Ni4 Pt1 Zn5 (C2/m), -1.5% strain applied along the [100] axis; GGA-PBE (remark: doubtful: it includes the strain energy of another functional's geometry); energy relative to the unstrained cell: 3.040 meV/atom
Cd2 Hg2 S1 Se1 Te2 (Pmm2), (001) in-plane biaxial strain of +0.5%; LDA; energy relative to the unstrained cell: 0.173 meV/atom; mean in-plane stress, positive in tension: 0.219 GPa
Ga2AlP2N (P3m1), -0.5% biaxial strain in the (11-20) plane; MACE-MPA-0+D3(BJ) (machine-learned potential); energy relative to the unstrained cell: 0.479 meV/atom; mean in-plane stress, positive in tension: -0.918 GPa
Cd2 O6 Sn1 Ti1 (R3), (0001) in-plane biaxial strain of +1%; PET-OMAD-S (machine-learned potential); energy relative to the unstrained cell: 2.244 meV/atom; mean in-plane stress, positive in tension: 2.914 GPa
Co3 Ge1 Pt1 Si3 (R3), (0001) in-plane biaxial strain of -1.2%; PET-MAD-S 1.6 (machine-learned potential); energy relative to the unstrained cell: 2.284 meV/atom; mean in-plane stress, positive in tension: -2.724 GPa
NaTaN2 (R-3m), +1.5% biaxial strain in the (0001) plane; r²SCAN; energy relative to the unstrained cell: 8.431 meV/atom; mean in-plane stress, positive in tension: 7.405 GPa
Al2 Si2 Sr1 (P-3m1), (0001) in-plane biaxial strain of +1.5%; PET-MAD-S 1.6 (machine-learned potential); energy relative to the unstrained cell: 4.119 meV/atom; mean in-plane stress, positive in tension: 1.881 GPa
t-HfO₂, +1.5% strain applied along the [100] axis; GGA-PBE; energy relative to the unstrained cell: 1.594 meV/atom; uniaxial stress, positive in tension: 2.999 GPa
orthorhombic CaTiO3 (Pnma), +2% biaxial strain in the (001) plane, other dimensions held; rigid-ion Morse (force field); energy relative to the unstrained cell: 11.57 meV/atom; mean in-plane stress, positive in tension: 7.852 GPa
FeCr2S4 (Fd-3m), +1.2% uniaxial strain along [110]; SevenNet-0 (machine-learned potential); energy relative to the unstrained cell: 0.382 meV/atom; uniaxial stress, positive in tension: 0.587 GPa
Be3ZnO3Se (Pm), +1.5% uniaxial strain along [100]; GGA-PBEsol; energy relative to the unstrained cell: 0.995 meV/atom; uniaxial stress, positive in tension: 2.073 GPa
pyrite-type RuTe₂, (001) in-plane biaxial strain of +1%; PET-OMat-S (machine-learned potential); energy relative to the unstrained cell: 3.620 meV/atom; mean in-plane stress, positive in tension: 2.528 GPa
Ni1 Ru5 Ta2 Ti2 (P4mm), under uniaxial strain of -3.6% in the [100] direction, other dimensions fixed; PET-OMat-S (machine-learned potential); energy relative to the unstrained cell: 21.17 meV/atom; uniaxial stress, positive in tension: -13.22 GPa
Zn2SiO4 (I-42d), -1% biaxial strain in the (001) plane; GGA-PBE; energy relative to the unstrained cell: 1.134 meV/atom; mean in-plane stress, positive in tension: -1.361 GPa
NaNbN2 (R-3m), +2% uniaxial strain along [1-100], other dimensions held; GGA-PBE; energy relative to the unstrained cell: 5.446 meV/atom; uniaxial stress, positive in tension: 7.358 GPa
O6 Pb2 Ti1 Zr1 (Pmm2), (010) in-plane biaxial strain of +1%; LDA; energy relative to the unstrained cell: 1.770 meV/atom; mean in-plane stress, positive in tension: 2.066 GPa
Co1 F11 Na1 Zr2 (C2/m), +2% strain applied along the [010] axis; GGA-PBEsol (remark: doubtful); energy relative to the unstrained cell: 2.094 meV/atom
Hf2 N4 Ti1 Zr1 (Pmm2), +2% biaxial strain in (001), no Poisson relaxation; PET-MAD-S 1.6 (machine-learned potential); energy relative to the unstrained cell: 14.36 meV/atom; mean in-plane stress, positive in tension: 9.704 GPa
MgZnSn2O6 (R3), +1.2% biaxial strain in the (0001) plane; rigid-ion Morse (force field); energy relative to the unstrained cell: 3.443 meV/atom; mean in-plane stress, positive in tension: 4.002 GPa
Hg1 In1 (R-3m), (0001) in-plane biaxial strain of -2.4%; r²SCAN (remark: doubtful: the k-mesh, or the interpolation on it, may be too coarse); energy relative to the unstrained cell: 4.273 meV/atom; mean in-plane stress, positive in tension: -1.361 GPa
As4 Cs1 Fe4 K1 (Cmmm), under uniaxial strain of -2.25% in the [100] direction, other dimensions fixed; MACE-MPA-0 (machine-learned potential); energy relative to the unstrained cell: 3.843 meV/atom; uniaxial stress, positive in tension: -2.667 GPa
AlBN2 (R3m), +1% uniaxial strain along [0001]; LDA; energy relative to the unstrained cell: 1.625 meV/atom; uniaxial stress, positive in tension: 6.542 GPa
Ge1 N8 Si2 Sn3 (Pm), (001) in-plane biaxial strain of -2.4%; GGA-PBEsol; energy relative to the unstrained cell: 12.50 meV/atom; mean in-plane stress, positive in tension: -6.228 GPa
Cd5 Se1 Te4 (I4/mmm), +2% strain applied along the [110] axis; SevenNet-l3i5 (machine-learned potential); energy relative to the unstrained cell: 1.815 meV/atom; uniaxial stress, positive in tension: 1.014 GPa
Mo1 S4 W1, atomically thin sheet, +3.2% uniaxial strain along the shortest lattice vector, other dimensions fixed; GGA-PBEsol; energy relative to the unstrained cell: 12.38 meV/atom; uniaxial stress, positive in tension: 4.169 N/m
Ba3Ti2SnO9 (Cmmm), +2.4% uniaxial strain along [100], other dimensions held; r²SCAN; energy relative to the unstrained cell: 7.435 meV/atom; uniaxial stress, positive in tension: 7.324 GPa
Hf1 Nb1 O4 (Pmmn), (001) in-plane biaxial strain of +1%; PET-OMAD-S (machine-learned potential); energy relative to the unstrained cell: 3.716 meV/atom; mean in-plane stress, positive in tension: 5.577 GPa
2H-SnS₂ (P-3m1), (0001) in-plane biaxial strain of +0.8%; PBE+D3(BJ); energy relative to the unstrained cell: 1.231 meV/atom; mean in-plane stress, positive in tension: 1.137 GPa
C2 Hf1 Si1 (R3m), (0001) in-plane biaxial strain of -1%; rev-vdW-DF2; energy relative to the unstrained cell: 2.765 meV/atom; mean in-plane stress, positive in tension: -3.412 GPa
SnPbSi6 (R3m), -0.5% biaxial strain in the (0001) plane; GGA-PBE; energy relative to the unstrained cell: 0.615 meV/atom; mean in-plane stress, positive in tension: -0.755 GPa
Ga1 In1 N2 (P-4m2), +1.5% strain applied along the [001] axis; LDA; energy relative to the unstrained cell: 1.165 meV/atom; uniaxial stress, positive in tension: 1.950 GPa
C6 Ta5 Zr1 (P2/m), (001) in-plane biaxial strain of -3%; PET-OMAD-S (machine-learned potential); energy relative to the unstrained cell: 29.52 meV/atom; mean in-plane stress, positive in tension: -14.98 GPa